## baddeleyite-type HfO₂, interstitial O paired with Ti substituting for Hf, charge +1, spin 1/2, about C1 symmetry, nucleus: O with 1 O at 1.36 Å and 3 Hf at 2.17 to 2.75 Å, part of the defect and with the most spin
r2SCAN on HSE06 geometries results
net spin within the atom's Voronoi cell: 0.496 electrons

## H_i close to the Si(001)–Si₂N₂O boundary, 1.3 Å into the Si from interface 2, bonded to 2 Si at charge +1, bonded to 1 Si at charge -1
HSE06 results
remark: one site in one model; this method missed its lab check; includes rebonding
ΔQ (+1/-1): 6.1 amu^½ Å

## alpha-quartz SiO₂, interstitial H atom paired with S substituting for O, in its lowest form at each charge
HSE06 results
remark: not checked against measurements
shift of the defect formation energy on -1.5% hydrostatic volume change, q = -1, Fermi level pinned at the valence band maximum: 109 meV
shift of the defect formation energy on +1.5% hydrostatic volume change, q = -1, Fermi level pinned at the valence band maximum: -102 meV
ΔE_form (-2% biaxial strain, (001) plane, q = -1, E_F at VBM): 282 meV
ΔE_form (+2% biaxial strain, (001) plane, q = -1, E_F at VBM): -250 meV
E_form(ε = -1%) − E_form(ε = 0), uniaxial σ ∥ [100], q = -1, E_F = E_V, lowest-energy orientation: 38 meV
E_form(ε = +1%) − E_form(ε = 0), uniaxial σ ∥ [100], q = -1, E_F = E_V, lowest-energy orientation: -95 meV

## C (No. 227), Si-vacancy complex, net spin 1 μB at charge -1 and 0 μB at charge -2
HSE06 results
remark: such values missed their lab check
reorganization energy in charge state -1, from the optimized geometry of charge state -2: 0.08 eV
Huang-Rhys parameter for charge state -1, from the relaxed geometry of charge state -2: 0.81
effective phonon energy ħΩ in charge state -1, along the -1/-2 configuration coordinate: 98 meV
reorganization energy in charge state -2, from the optimized geometry of charge state -1: 0.08 eV
Huang-Rhys parameter for charge state -2, from the relaxed geometry of charge state -1: 0.81
effective phonon energy ħΩ in charge state -2, along the -1/-2 configuration coordinate: 101 meV

## β-Si3N4(0001) with 6.0 NH2 and 6.0 NH per nm², Cl atom (in Cl2Sb; bonded to Sb; one of 2 alike) of the adsorbed product of the step N-H* + SbCl3 → N-SbCl2* + HCl, coverage 0.67 per nm²
r2SCAN on r2SCAN+rVV10 geometries results
remark: the product may have lower forms
ground-state q_Bader(Cl): -0.59 e
spread of the Cl 2p3/2 initial-state shifts across like atoms (highest minus lowest): 0.16 eV

## amorphous oxide of In and Zn in the atomic ratio 1:1, Zn atom (neighbours O at 1.94, 2.03 and 2.03 Å; H at 1.68 Å; nearest metal In at 2.94 Å; 1.68 Å from the defect) at an O vacancy holding one H (charge 0; as H on metal; the missing O was bonded to 2 In and 1 Zn; nearest metals Zn at 1.9 Å, In at 2.1 Å, In at 2.9 Å, In at 3.2 Å and In at 3.4 Å)
r²SCAN results
remark: not checked against measurements; a learned potential made the glass; it may ionize in a larger cell; the isotropic part lacks core polarization; this form is never the stable one in HSE06
isotropic ⁶⁷Zn hyperfine coupling constant: 17.7 MHz
principal ⁶⁷Zn HFCC (smallest in magnitude): 16.2 MHz
principal value of A(⁶⁷Zn) with the second-largest magnitude: 16.6 MHz
⁶⁷Zn hyperfine tensor eigenvalue of greatest magnitude: 20.4 MHz

## α-In₂Se₃-type Al₂Se₂Te monolayer ordered Se-Al-Te-Al-Se upward, in a form that is polar, but stacked as AbBaC, on the polar form's lattice
LDA results
remark: not checked against measurements; the gap closes away from the polar form, so it's sensitive to the k-mesh
E − E_polar: -11.60 meV per 5-atom cell

## Ru/Pt(100), single adatom at a close-packed step
PBEsol results
step-foot site energy referenced to the terrace: -0.282 eV